Simulation summary

crystal & space group & case & method & remark & result \\
\hline
Ti₂PtAuAl₂ intermetallic & P6̄m2 & - & r²SCAN & - & EFG V_zz (Au) 22.8 ×10²¹ V/m²; Au-site field-gradient asymmetry parameter 0.00; modulus of the gold nuclear quadrupole coupling e²Qq/h 301 MHz; highest nuclear quadrupole resonance frequency of gold 151 MHz \\
neodymium osmium silicide NdOs₂Si₂ & I4/mmm & 189Os Mössbauer effect & r²SCAN & - & δ(Os) relative to the ¹⁸⁹Ir source 0.17 mm/s; Os quadrupole interaction eQV_zz 13.31 mm/s; EFG V_zz (Os) 18.7 ×10²¹ V/m²; Os-site field-gradient asymmetry parameter 0.00 \\
MnIn₂Se₃S & P1 & - & r2SCAN+rVV10 & - & root-mean-square displacement of Mn along one axis at 0 K 0.052 Å; root-mean-square displacement of In along one axis at 0 K 0.043 Å; root-mean-square displacement of Se along one axis at 0 K 0.046 Å; root-mean-square displacement of S along one axis at 0 K 0.056 Å \\
Y₅Co₂Ag intermetallic & I4/mcm & - & r²SCAN & - & mean spins by Hirshfeld partitioning (Co) 0.86 μB \\
cobalt iridium telluride CoIrTe₆ & R3̄ & - & r²SCAN & - & EFG V_zz (Ir) -1.84 ×10²¹ V/m²; Ir-site field-gradient asymmetry parameter 0.00 \\
strontium calcium ruthenium oxide SrCaRu₂O₆ & Pmc2₁ & - & HSE & - & calculated band-gap energy 0.7 eV \\
lanthanum aluminum oxide La₃AlO & Pm3̄m & - & r2SCAN+rVV10 & - & colour coordinate b* -1; chroma C* 5 \\
yttrium aluminum carbide YAl₃C₃ & P6₃/mmc & free holes & r2SCAN+SOC & The undoped crystal's own electrons and holes change the coefficient by 10 μV/K or more up to 10¹⁸ per cm³ at 300 K, up to 10¹⁹ at 600 K and up to 10²⁰ at 900 K, and the second set's often at heavier doping and lower temperature too. Those values, of which some even have their sign reversed, hang on the gap, and on giving electrons and holes the same relaxation time. r2SCAN usually makes a gap too narrow. HSE06 gives these bands a gap of 0.60 eV & Seebeck coefficient at 300 K and a carrier concentration of 1e+21 cm⁻³ 36 μV/K \\
tetragonal HgI₂(001)/cubic PbSe(100) junction & - & - & r2SCAN+rVV10 with HSE06 band edges & this method missed its lab check & conduction band offset (HgI₂ relative to PbSe) -0.04 eV \\
film of Lu₃Mg on amorphous SiO₂ & - & - & r²SCAN & a learned potential made the glass; the effective work function missed its lab check & work of adhesion W_ad for rigid separation 2.743 J/m2 \\
Nb5Pt4Au & P4/mmm & 197Au Mössbauer spectrum & r²SCAN & - & quadrupole splitting ΔE_Q of Au -2.08 mm/s; EFG V_zz (Au) -19.6 ×10²¹ V/m²; Au-site field-gradient asymmetry parameter 0.00 \\
Sr₂PtAg₃Sn₄ intermetallic & P4̄m2 & - & r²SCAN & - & EFG V_zz (Pt) 2.79 ×10²¹ V/m²; Pt-site field-gradient asymmetry parameter 0.00 \\
lutetium niobium oxide LuNbO₄ & P2/c & native niobium interstitial, at the chemical potential limit most favorable to the defect & r2SCAN with HSE06 band edges & - & defect formation energy at the valence band maximum (q = +5) -11.27 eV; defect formation energy at the valence band maximum (q = +4) -9.45 eV; defect formation energy at the valence band maximum (q = +3) -6.94 eV; defect formation energy at the valence band maximum (q = +2) -3.79 eV; defect formation energy at the valence band maximum (q = +1) -0.60 eV; defect formation energy at the valence band maximum (q = 0) 3.23 eV \\
Sn₅TeSe₄ & C2/m & free holes & r2SCAN+SOC & The undoped crystal's own electrons and holes change the coefficient by 10 μV/K or more up to 10¹⁸ per cm³ at 300 K, up to 10¹⁹ at 600 K and up to 10²⁰ at 900 K, and the second set's often at heavier doping and lower temperature too. Those values, of which some even have their sign reversed, hang on the gap, and on giving electrons and holes the same relaxation time. r2SCAN usually makes a gap too narrow. HSE06 gives these bands a gap of 0.14 eV & maximum power factor per unit relaxation time (PF/τ) for Seebeck magnitudes ≥ 100 μV/K at 600 K 67 ×10¹⁰ W/(m K² s) \\
Ti₂IrPdCu₂Ga₂ & P4̄m2 & - & r²SCAN & - & EFG V_zz (Ir) 1.10 ×10²¹ V/m²; Ir-site field-gradient asymmetry parameter 0.00 \\
pyrochlore La₂Hf₂O₇ & Fd3̄m & hafnium-on-lanthanum antisite defect & r2SCAN with HSE06 band edges & - & transition level ε(2-/0) measured down from the CBM 1.08 eV; transition level ε(3-/2-) measured down from the CBM 0.61 eV \\
Hg₂GeSiAs₄ & I4̄ & - & HSE06+SOC & - & a-axis Seebeck coefficient α_a (undoped, T = 300 K) -171 μV/K; a-axis Seebeck coefficient α_a (undoped, T = 600 K) -102 μV/K; a-axis Seebeck coefficient α_a (undoped, T = 900 K) -83 μV/K; c-axis Seebeck coefficient α_c (undoped, T = 300 K) -122 μV/K; c-axis Seebeck coefficient α_c (undoped, T = 600 K) -93 μV/K; c-axis Seebeck coefficient α_c (undoped, T = 900 K) -78 μV/K \\
FeCu8 & I4/mmm & - & r2SCAN+SOC & - & Fe orbital moment for magnetization along the c axis 0.064 μB \\
Ba₅Mg₂Zn intermetallic & Pbam & - & r²SCAN & - & EFG V_zz (Mg) 0.37 ×10²¹ V/m²; Mg-site field-gradient asymmetry parameter 0.55; modulus of the magnesium nuclear quadrupole coupling e²Qq/h 1.77 MHz; highest nuclear quadrupole resonance frequency of magnesium 0.505 MHz; EFG V_zz (Zn) 3.23 ×10²¹ V/m²; Zn-site field-gradient asymmetry parameter 0.31 \\
hafnium oxide HfO₂ & Pca2₁ & ruthenium at the hafnium position & r2SCAN with HSE06 band edges & - & transition level ε(1+/2+) measured from the VBM 1.00 eV; transition level ε(1+/2+) measured down from the CBM 5.08 eV; transition level ε(0/1+) measured from the VBM 2.16 eV; transition level ε(0/1+) measured down from the CBM 3.92 eV; transition level ε(1-/0) measured from the VBM 2.87 eV; transition level ε(1-/0) measured down from the CBM 3.21 eV \\
bismuth telluride Bi₈Te₉ & R3̄m & free holes & HSE06+SOC & - & peak τ-scaled power factor σS²/τ at 300 K 1.6 ×10¹⁰ W/(m K² s); peak τ-scaled power factor σS²/τ at 600 K 3.9 ×10¹⁰ W/(m K² s) \\
AlB2-type CrB₂ & - & Cr 2p XPS peak, reference: chromium, in space group 229 & r²SCAN & - & E_B referred to the Fermi level 573.86 eV \\
Sr₂FeO₃I & P4/nmm & - & r2SCAN+SOC & - & magnetocrystalline anisotropy coefficient -0.16 MJ/m³; magnetocrystalline anisotropy energy -0.12 meV per magnetic atom \\
LaYRu₄ intermetallic & R3m & - & r²SCAN & - & paramagnetic Curie–Weiss temperature 71 K \\